With r2SCAN+rVV10, we obtain for the ligand transfer F* + GeCl4 → Cl* + GeFCl3, which hands Cl to a top Al atom (originally bonded to 5 F) on α-AlF3(01-12) (CN = 5 site) (1.92 nm² surface cell) (remark: the ligand ends on another atom) a Cl-Al distance in the product between the atoms that were meant to bond of 3.80 Å.